DFT (PBEsol) run on L12 Pd3Au in Pm-3m finished: softest optical mode frequency at q = 0 (negative if unstable) = 129.1 1/cm
DFT (PBE) run on RbAsF6 in R-3 finished: softest optical mode frequency at q = 0 (negative if unstable) = 41.36 1/cm, average high-frequency dielectric constant = 1.870, directionally averaged long-wavelength refractive index = 1.367, birefringence (n_e − n_o) = 0.000